r2SCAN+rVV10 gives a randomly mixed alloy of Cu2ZnSi0.917Ge0.083Te4 (space group I-42m) a mixing enthalpy of 0.1 meV atom⁻¹, a symmetric Margules parameter W of 0.011 eV per shared site, a density of 5.81 g/cc and an excess volume over the linear Vegard interpolation between end members of 0.0 %. HSE06 gives the (010) double perovskite Sr2CaTeO6 surface (terminated by O over O and SrO, from the bulk band edges) a VBM depth below vacuum of 7.22 eV. r2SCAN+rVV10 with HSE06 band edges gives As_S in TlSbP2S6 (space group P21) (site 2a at 0.17 0.41 0.52) a no. of unpaired electrons for defect charge -1 of 0.00, a no. of unpaired electrons for defect charge -2 of 1 and a no. of unpaired electrons for defect charge -3 of 0.00. r²SCAN gives the (110) antiperovskite Co3CuN surface (terminated by CoCuN over 2 Co) an E_vac − EF of 4.43 eV.